First-principles data

1. ZnSe/Zn0.5Mg0.5S0.75Se0.25 on GaAs(001): HSE06 with spin–orbit coupling CBO (Zn0.5Mg0.5S0.75Se0.25 − ZnSe) 0.292 eV, VBO (ZnSe − Zn0.5Mg0.5S0.75Se0.25) 0.799 eV, theoretical band gap of ZnSe 2.318 eV, theoretical band gap of Zn0.5Mg0.5S0.75Se0.25 3.410 eV
2. Si0.71875Ge0.28125/Si0.96875Ge0.03125 on Si(001): HSE06 with spin–orbit coupling CBO (Si0.96875Ge0.03125 − Si0.71875Ge0.28125) -0.081 eV, VBO (Si0.71875Ge0.28125 − Si0.96875Ge0.03125) 0.263 eV, theoretical band gap of Si0.71875Ge0.28125 0.915 eV, theoretical band gap of Si0.96875Ge0.03125 1.097 eV
3. Al0.6875Ga0.3125P0.375Sb0.625/ZnCdSe (62.5% Zn) heterojunction on InP(110): HSE06 with spin–orbit coupling (remark: this method failed a lab check: barrier for electrons) CBO (Zn0.625Cd0.375Se − Al0.6875Ga0.3125P0.375Sb0.625) -0.699 eV
4. AlAs0.1875P0.8125/GaAs0.125P0.875 on GaP(001): HSE06 with spin–orbit coupling CBO (GaAs0.125P0.875 − AlAs0.1875P0.8125) 0.608 eV, VBO (AlAs0.1875P0.8125 − GaAs0.125P0.875) -0.542 eV, theoretical band gap of AlAs0.1875P0.8125 2.029 eV, theoretical band gap of GaAs0.125P0.875 2.095 eV
5. AlGaAs (62.5% Al)/AlAsP (12.5% P) heterojunction on GaAs(110): HSE06 with spin–orbit coupling CBO (AlAs0.875P0.125 − Al0.625Ga0.375As) -0.245 eV, VBO (Al0.625Ga0.375As − AlAs0.875P0.125) 0.280 eV, theoretical band gap of Al0.625Ga0.375As 1.952 eV, theoretical band gap of AlAs0.875P0.125 1.987 eV
6. LaAl0.5Sc0.5O3/NaTa0.5Sb0.5O3 heterojunction on LaAl0.5Sc0.5O3(001): a dielectric-dependent hybrid with spin–orbit coupling (remark: this method failed a lab check: barrier for electrons) CBO (NaTa0.5Sb0.5O3 − LaAl0.5Sc0.5O3) -1.715 eV
7. SrTiO3/K0.5Na0.5Ta0.25Nb0.75O3 heterojunction on Sr0.5Pb0.5TiO3(001): a dielectric-dependent hybrid with spin–orbit coupling (remark: this method failed a lab check: barrier for electrons) CBO (K0.5Na0.5Ta0.25Nb0.75O3 − SrTiO3) -0.474 eV
8. In0.625Ga0.375As0.75P0.25/In0.6875Ga0.3125P on InP(001): HSE06 with spin–orbit coupling CBO (In0.6875Ga0.3125P − In0.625Ga0.375As0.75P0.25) 0.333 eV, VBO (In0.625Ga0.375As0.75P0.25 − In0.6875Ga0.3125P) 0.233 eV, theoretical band gap of In0.625Ga0.375As0.75P0.25 0.764 eV, theoretical band gap of In0.6875Ga0.3125P 1.329 eV
9. MgTe/Hg0.5Mg0.5S0.25Te0.75 heterojunction on CdTe(001): HSE06 with spin–orbit coupling CBO (Hg0.5Mg0.5S0.25Te0.75 − MgTe) -1.420 eV, VBO (MgTe − Hg0.5Mg0.5S0.25Te0.75) -0.487 eV, theoretical band gap of MgTe 2.935 eV, theoretical band gap of Hg0.5Mg0.5S0.25Te0.75 1.028 eV
10. MgSTe (18.75% Te)/CdS heterojunction on Hg0.25Zn0.75Se(001): HSE06 with spin–orbit coupling CBO (CdS − MgS0.8125Te0.1875) -1.397 eV, VBO (MgS0.8125Te0.1875 − CdS) 0.261 eV, theoretical band gap of MgS0.8125Te0.1875 3.224 eV, theoretical band gap of CdS 2.087 eV
11. InP/In0.375Al0.4375Ga0.1875As on InP(001): HSE06 with spin–orbit coupling CBO (In0.375Al0.4375Ga0.1875As − InP) 0.158 eV, VBO (InP − In0.375Al0.4375Ga0.1875As) -0.266 eV, theoretical band gap of InP 1.384 eV, theoretical band gap of In0.375Al0.4375Ga0.1875As 1.276 eV
12. Al0.3125Ga0.6875As0.625P0.375/Al0.375Ga0.625As0.1875P0.8125 heterojunction on In0.1875Ga0.8125P(001): HSE06 with spin–orbit coupling CBO (Al0.375Ga0.625As0.1875P0.8125 − Al0.3125Ga0.6875As0.625P0.375) -0.139 eV, VBO (Al0.3125Ga0.6875As0.625P0.375 − Al0.375Ga0.625As0.1875P0.8125) 0.307 eV, theoretical band gap of Al0.3125Ga0.6875As0.625P0.375 1.907 eV, theoretical band gap of Al0.375Ga0.625As0.1875P0.8125 2.075 eV
13. GaAsSb (37.5% Sb)/InAsP (56.25% P) heterojunction on InP(001): HSE06 with spin–orbit coupling CBO (InAs0.4375P0.5625 − GaAs0.625Sb0.375) -0.246 eV, VBO (GaAs0.625Sb0.375 − InAs0.4375P0.5625) 0.506 eV, theoretical band gap of GaAs0.625Sb0.375 0.637 eV, theoretical band gap of InAs0.4375P0.5625 0.896 eV
14. Al0.125Ga0.875As/In0.6875Al0.3125P on GaAs(001): HSE06 with spin–orbit coupling CBO (In0.6875Al0.3125P − Al0.125Ga0.875As) 0.214 eV, VBO (Al0.125Ga0.875As − In0.6875Al0.3125P) 0.483 eV, theoretical band gap of Al0.125Ga0.875As 1.439 eV, theoretical band gap of In0.6875Al0.3125P 2.137 eV
15. ZnMgSe (43.75% Zn)/ZnSe heterojunction on ZnSe(001): HSE06 with spin–orbit coupling CBO (ZnSe − Zn0.4375Mg0.5625Se) -0.169 eV, VBO (Zn0.4375Mg0.5625Se − ZnSe) -0.431 eV, theoretical band gap of Zn0.4375Mg0.5625Se 2.924 eV, theoretical band gap of ZnSe 2.323 eV
16. PbHf0.25Ti0.75O3/PbZr0.25Ti0.75O3 on PrScO3(001): a dielectric-dependent hybrid with spin–orbit coupling (remark: this method failed a lab check: barrier for electrons) CBO (PbZr0.25Ti0.75O3 − PbHf0.25Ti0.75O3) -0.006 eV